| Crystal | Space group | Case | Theory | Remark | Substitutional energy [eV] |
|---|---|---|---|---|---|
| W | Im-3m | Cu on a lattice site, sublattice concentration 1/32 | r²SCAN | doubtful | 1.6 |
| clausthalite (PbSe) | - | Sb atom occupying a Pb lattice site, sublattice concentration 1/16 | PBEsol | doubtful | 0.8 |
| ilmenite-type ZnSnO3 | R-3 | Al atom occupying a Sn lattice site, sublattice concentration 1/8 | PET-OMat-S (machine-learned potential) | - | -2.1 |
| ordered Ge1.5Si1.5N4 | P-6 | C atom occupying a N lattice site (next to 3 Ge), sublattice concentration 1/16 | PBE | doubtful: it includes the strain energy of another functional's geometry | 2.4 |
| CuAu-I ordered InGaAs2 | P-4m2 | S substituting for As, 1 in 16 | PBEsol+D3(BJ) | doubtful: it includes the strain energy of another functional's geometry | -0.2 |
| Hf2ZrTa3N6 | P3m1 | P atom occupying a N lattice site (site 6 of 6), sublattice concentration 1/24 | r²SCAN | - | 3.7 |
| In | Im-3m | Cd on a lattice site, sublattice concentration 1/32 | PBE | doubtful: it includes the strain energy of another functional's geometry | 0.0 |
| Li5NCl2 | R-3m | O atom occupying a N lattice site, sublattice concentration 1/4 | r²SCAN | - | -1.8 |